monoclinic Ag2BiSbTe4 [P2/m, No. 10] by r2SCAN+rVV10 → 5p-projected local density of states at the Fermi level per eV per tellurium atom 0.14
Lu2Co3Si5 [C2/c] by r²SCAN → 5d-projected local density of states at the Fermi level per eV per lutetium atom 0.35, 4f-projected local density of states at the Fermi level per eV per lutetium atom 0.003, 3d-projected local density of states at the Fermi level per eV per cobalt atom 0.58, 3p-projected local density of states at the Fermi level per eV per silicon atom 0.16
Zr2TiAuC [P4/mmm] by r²SCAN → 4d-projected local density of states at the Fermi level per eV per zirconium atom 0.47, 3d-projected local density of states at the Fermi level per eV per titanium atom 0.80, 5d-projected local density of states at the Fermi level per eV per gold atom 0.12, 2p-projected local density of states at the Fermi level per eV per carbon atom 0.050
orthorhombic La2ScNiIr2Sn3 [Amm2, No. 38] by r²SCAN → 5d-projected local density of states at the Fermi level per eV per lanthanum atom 0.39, 4f-projected local density of states at the Fermi level per eV per lanthanum atom 0.049, 3d-projected local density of states at the Fermi level per eV per scandium atom 0.53, 3d-projected local density of states at the Fermi level per eV per nickel atom 0.43, 5d-projected local density of states at the Fermi level per eV per iridium atom 0.53, 5s-projected local density of states at the Fermi level per eV per tin atom 0.037
rhombohedral ZnIn2Ga [R3m, No. 160] by r²SCAN → 3d-projected local density of states at the Fermi level per eV per zinc atom 0.011, 5s-projected local density of states at the Fermi level per eV per indium atom 0.12, 5p-projected local density of states at the Fermi level per eV per indium atom 0.32, 4s-projected local density of states at the Fermi level per eV per gallium atom 0.081, 4p-projected local density of states at the Fermi level per eV per gallium atom 0.33
rhombohedral ScTa3Fe8 [R3m, No. 160] by r²SCAN → 3d-projected local density of states at the Fermi level per eV per scandium atom 0.32, 5d-projected local density of states at the Fermi level per eV per tantalum atom 1.25, 3d-projected local density of states at the Fermi level per eV per iron atom 0.51
tetragonal CaSc2In2 [P4/mbm, No. 127] by r²SCAN → 3d-projected local density of states at the Fermi level per eV per calcium atom 0.25, 3d-projected local density of states at the Fermi level per eV per scandium atom 0.79, 5s-projected local density of states at the Fermi level per eV per indium atom 0.035, 5p-projected local density of states at the Fermi level per eV per indium atom 0.27
IrPd3In4 [P4/mmm] by r²SCAN → 5d-projected local density of states at the Fermi level per eV per iridium atom 0.36, 4d-projected local density of states at the Fermi level per eV per palladium atom 0.18, 5s-projected local density of states at the Fermi level per eV per indium atom 0.057, 5p-projected local density of states at the Fermi level per eV per indium atom 0.23
tetragonal La2Ag4InSn3 [P-4m2, No. 115] by r²SCAN → 5p-projected local density of states at the Fermi level per eV per tin atom 0.41
cubic NiRhCuGe [F-43m, No. 216] by r²SCAN → 3d-projected local density of states at the Fermi level per eV per nickel atom 0.89, 4d-projected local density of states at the Fermi level per eV per rhodium atom 0.88, 3d-projected local density of states at the Fermi level per eV per copper atom 0.12, 4s-projected local density of states at the Fermi level per eV per germanium atom 0.034, 4p-projected local density of states at the Fermi level per eV per germanium atom 0.43
MgMnRh4Ga2 [P4/mmm] by r²SCAN → 3d-projected local density of states at the Fermi level per eV per manganese atom 0.38, 4d-projected local density of states at the Fermi level per eV per rhodium atom 0.58, 4s-projected local density of states at the Fermi level per eV per gallium atom 0.033, 4p-projected local density of states at the Fermi level per eV per gallium atom 0.15
HfFeAl [Imma] by r²SCAN → 5d-projected local density of states at the Fermi level per eV per hafnium atom 0.73, 3d-projected local density of states at the Fermi level per eV per iron atom 0.52, 3p-projected local density of states at the Fermi level per eV per aluminum atom 0.18